{"formula": "orthorhombic tridymite (silicon(IV) oxide)", "sg": "C222₁", "case": "[001], [100] shear strain component = +3.6%", "xc": "GLLB-SC", "electron effective mass [m_e]": 0.60, "experiment": "SiO2 (amorphous): electron mass 0.5 m_e (film, tunnelling effective mass, thermally grown thin oxide, Fowler-Nordheim tunnelling)"}